First-principles data

According to rev-vdW-DF2, CH3CH(CH3)OH adsorbed on Mo(110) precovered with 1.7 PhEt per nm² (1.75 nm² cell, PhEt: ethylbenzene) (remark: the search may have missed a lower arrangement of the layer) has a shortest bond from adsorbate O to surface Mo of 2.38 Å, a longest C-C bond length within the adsorbate of 1.52 Å and a C-O bond length within the adsorbate of 1.46 Å.